Calculated properties

Crystal & Case & Theory & Remark & Result \\
\hline
clean Ru(0001) & reaction Mn(EtCp)2 → C14H17Mn* + H* (by C-H scission; Mn(EtCp)2 = bis(ethylcyclopentadienyl)manganese), supercell area 1.01 nm², p_gas = 10 Pa & transition-state theory on r2SCAN+rVV10 & this method missed its lab check on sticking probabilities; crowded by its periodic images; other bonds change too & log10 of the reverse rate constant in s⁻¹ (250 °C) 3.2 \\
clean Cu(111) & reaction Ru(acac)3 → C15H20O6Ru* + H* (by C-H scission; Ru(acac)3 = tris(acetylacetonato)ruthenium), A = 1.48 nm² per cell & optB88-vdW//r2SCAN+rVV10 & not checked against measurements & reaction energy (from the separated reactants to the adsorbed products) -0.66 eV \\
bare TiN(100) surface & hydridodimethylaluminium adsorbed on a full inhibitor layer of aniline (bound by aniline → C6H6N* + ½ H2; 4.5 per nm²), less one molecule per cell,, A = 1.78 nm² per cell & rev-vdW-DF2//r2SCAN+rVV10 & not checked against measurements & molecular adsorption energy (negative if bound) -1.69 eV \\
a-SiO2 slab with 4.1 surface OH per nm² & tris(tert-butoxy)(hydroxy)silane adsorbed on a full inhibitor layer of (dimethylamino)trimethylsilane (bound by SiMe3(NMe2) + H* → SiC3H9* + C2H7N; 2.8 per nm²), less one molecule per cell,, A = 1.45 nm² per cell & transition-state theory on optB88-vdW//r2SCAN+rVV10 & not checked against measurements; one patch of a glass that a learned potential made; the slab has a lower form; with estimated vibrations & Arrhenius activation energy of molecular desorption (250 °C) 1.18 eV; log10 of the rate constant of molecular desorption in s⁻¹ (150 °C) 5.5; log10 of the rate constant of molecular desorption in s⁻¹ (250 °C) 8.3; log10 of the rate constant of molecular desorption in s⁻¹ (350 °C) 10.1 \\
clean W(110) & (cyclopentadienyl)tris(dimethylamido)zirconium adsorbed on a full inhibitor layer of (dimethylamino)trimethylsilane (bound by SiMe3(NMe2) → SiC5H14N* + ½ H2; 2.0 per nm²), supercell area 1.48 nm², p_gas = 10 Pa & transition-state theory on rev-vdW-DF2//r2SCAN+rVV10 & not checked against measurements; with estimated vibrations & log10 of the equilibrium fractional coverage by the intact molecule, ignoring reactions (250 °C) -9.5 \\
a-HfO2 slab with 6.7 surface OH per nm² & reaction [C7H7N]H* + Hf(NMe2)4 → [C7H7N]Hf(NMe2)3* + HNMe2 (Hf(NMe2)4 = tetrakis(dimethylamido)hafnium) at a full inhibitor layer of p-toluidine (bound by toluidine + OH* → C7H8N* + H2O; 4.2 per nm²), supercell area 1.19 nm², p_gas = 10 Pa & transition-state theory on ωB97M-V//r2SCAN+rVV10 & not checked against measurements; from a constrained structure, not a true saddle; one patch of a glass that a learned potential made; the final products' energy is unknown; with estimated vibrations & log10 of the net rate per site in s⁻¹, ignoring competing reactions (150 °C) -52.3; log10 of the net rate per site in s⁻¹, ignoring competing reactions (250 °C) -43.8; log10 of the net rate per site in s⁻¹, ignoring competing reactions (350 °C) -38.0 \\
a-InGaZnO4 slab with 6.9 surface OH per nm² & MoOCl4 adsorbed, A = 1.16 nm² per cell & transition-state theory on ωB97M-V//r2SCAN+rVV10 & not checked against measurements; includes a rearrangement of the surface; one patch of a glass that a learned potential made; the adsorbed molecule has a nearly broken bond; the slab has a lower form & Arrhenius activation energy of molecular desorption (250 °C) 2.60 eV; log10 of the rate constant of molecular desorption in s⁻¹ (150 °C) -13.3; log10 of the rate constant of molecular desorption in s⁻¹ (250 °C) -7.4; log10 of the rate constant of molecular desorption in s⁻¹ (350 °C) -3.3; log10 of the rate constant of molecular desorption in s⁻¹ (450 °C) -0.5 \\
bare Co(0001) & reaction [C2H5O]* + MoCl5 → Cl* + [C2H5O]MoCl4* at a full inhibitor layer of ethanol (bound by EtOH → C2H5O* + ½ H2; 5.4 per nm²), 1.47 nm² cell, gas at 10 Pa & transition-state theory on rev-vdW-DF2//r2SCAN+rVV10 & not checked against measurements; from a constrained structure, not a true saddle; its electronic state is in doubt; the adsorbed precursor is ionized, so this holds only at about one per cell; the product can fall back, so it assumes a further step that takes 1 s; the rate leaves out the wait in a deeper state, so may be far too fast; the separated products may be too high; the top may be a constrained point on the way into the layer; with estimated vibrations & log10 of the net rate per site in s⁻¹, ignoring competing reactions (250 °C) -4.7; log10 of the net rate per site in s⁻¹, ignoring competing reactions (400 °C) -6.4; log10 of the net rate per site in s⁻¹, ignoring competing reactions (550 °C) -7.8 \\
Si0.5Ge0.5(100) surface in which each Si–Ge dimer has OH on Si and H on Ge, with the OH alternating between the two sides of the row & reaction Mo(CO)6 → Mo(CO)5* + CO, A = 1.22 nm² per cell & r2SCAN+rVV10 & one random arrangement of the alloy & Mo-O distance at the transition state (a bond that the reaction forms) 2.69 Å; Mo-C distance at the transition state (a bond that the reaction breaks) 2.73 Å; lower bound on the transition state's imaginary frequency 117 cm-1; zero-point correction to the transition-state energy (relative to the separated reactants) -0.01 eV \\
amorphous Al2O3 with 7.2 OH per nm² & reaction O-[C6H12BO2]* + MoO2Cl2 → O-MoOCl2(O[C6H12BO2])* at a full inhibitor layer of pinacolborane (bound by HBpin + H* → BC6H12O2* + H2; 2.7 per nm²), less one molecule per cell,, 1.11 nm² cell & r2SCAN+rVV10 & one patch of a glass that a learned potential made; the slab has a lower form & Bader charge of the reacting B atom at the transition state 2.40 e; Bader charge of the reacting Mo atom at the transition state 2.61 e \\
hydroxylated hexagonal La2O3(0001) (10.0 OH/nm²) & reaction [C4H9S]* + MoO2Cl2 → Cl* + [C4H9S]MoO2Cl at a full inhibitor layer of butanethiol (bound by BuSH + OH* → C4H9S* + H2O; 5.8 per nm²), less one molecule per cell,, A = 1.20 nm² per cell & rev-vdW-DF2//r2SCAN+rVV10 & not checked against measurements; other bonds change too; the slab has a lower form; the surface has many forms, and lower ones may exist & reaction energy (from the separated reactants to the separated products) -0.19 eV \\
bare NiAl(110) & reaction [C4H9S]* + MoCl5 → Cl* + [C4H9S]MoCl4 at a full inhibitor layer of butanethiol (bound by BuSH → C4H9S* + ½ H2; 6.5 per nm²), 0.92 nm² cell, gas at 10 Pa & transition-state theory on rev-vdW-DF2//r2SCAN+rVV10 & not checked against measurements; an inhibitor lifts off the surface, over an unknown barrier; from a constrained structure, not a true saddle; includes a rearrangement of the surface; the adsorbed precursor is ionized, so this holds only at about one per cell; the top is only an upper limit; the top may be a constrained point on the way into the layer; with estimated vibrations & Arrhenius activation energy of the reaction from the adsorbed state (400 °C) 2.36 eV; log10 of the rate constant of the reaction from the adsorbed state in s⁻¹ (400 °C) -5.0 \\
hydroxylated wz-ZnO(0001) slab with a bridging OH surface density of 5.6 nm⁻² & reaction HfCl4 → HfCl3* + Cl* at a full inhibitor layer of (dimethylamino)trimethylsilane (bound by SiMe3(NMe2) + H* → SiC3H9* + C2H7N; 2.8 per nm²), A = 1.44 nm² per cell & r2SCAN+rVV10 & the polar slab has an unscreened field & Bader charge of the reacting Zn atom at the transition state 1.30 e; Bader charge of the reacting O atom at the transition state -1.26 e; Bader charge of the reacting Hf atom at the transition state 2.43 e; Bader charge of the reacting Cl atom at the transition state -0.67 e \\
silicon (100)-(2×1) surface in which every dimer carries one NH2 group and one hydrogen atom (NH2 always on the same side of the row) & reaction Si-H* + MoOCl4 → Si-(MoOCl4·H)*, supercell area 1.18 nm², p_gas = 10 Pa & transition-state theory on rev-vdW-DF2//r2SCAN+rVV10 & this method missed its lab check on sticking probabilities; an electron probably moves on adsorption; with estimated vibrations & log10 of the rate constant of the reaction from the adsorbed state in s⁻¹ (250 °C) 2.5 \\
β-Si3N4(0001) functionalized with Si-H (6.0 nm⁻²) and NH (6.0 nm⁻²) & reaction N-H* + RuCp2 → N-Ru(C5H5)* + CpH (RuCp2 = bis(cyclopentadienyl)ruthenium), A = 1.50 nm² per cell & ωB97M-V//r2SCAN+rVV10 & not checked against measurements; other bonds change too & reaction energy (from the separated reactants to the separated products) 1.87 eV \\
clean Pt(111) & MoO2Cl2 adsorbed on a full inhibitor layer of acetic acid (bound by AcOH → C2H3O2* + ½ H2; 7.2 per nm²), less one molecule per cell,, A = 1.67 nm² per cell & transition-state theory on r2SCAN+rVV10 & not checked against measurements; with estimated vibrations & Arrhenius activation energy of molecular desorption (400 °C) 0.60 eV; log10 of the prefactor of molecular desorption in s⁻¹ (400 °C) 16.4; log10 of the rate constant of molecular desorption in s⁻¹ (250 °C) 10.6; log10 of the rate constant of molecular desorption in s⁻¹ (400 °C) 11.9; log10 of the rate constant of molecular desorption in s⁻¹ (550 °C) 12.7 \\
amorphous MoO3 with 4.1 OH per nm² (a model of molybdenum's native oxide) & reaction Ru(tmm)(CO)3 → Ru(tmm)(CO)2* + CO (Ru(tmm)(CO)3 = tricarbonyl(trimethylenemethane)ruthenium) at a full inhibitor layer of acetic acid (bound by AcOH + OH* → C2H3O2* + H2O; 4.1 per nm²), less one molecule per cell,, 1.46 nm² cell, gas at 10 Pa & transition-state theory on HSE06-D3(BJ)//r2SCAN+rVV10 & not checked against measurements; a structure isn't fully relaxed; from a constrained structure, not a true saddle; one patch of a glass that a learned potential made; the reference layer relaxed to a lower form; with estimated vibrations & log10 of the rate constant of the reaction from the adsorbed state in s⁻¹ (250 °C) -3.2 \\
clean Mo(110) & reaction 2 SiC4H11O3* → Si2C4H13O6* + C4H9* at a full inhibitor layer of butyltrihydroxysilane (bound by Si(nBu)(OH)3 → SiC4H11O3* + ½ H2; 5.2 per nm²), A = 1.54 nm² per cell & rev-vdW-DF2//r2SCAN+rVV10 & r2SCAN+rVV10 missed its lab check on layers' densities and losses; from a constrained structure, not a true saddle & activation barrier 2.34 eV \\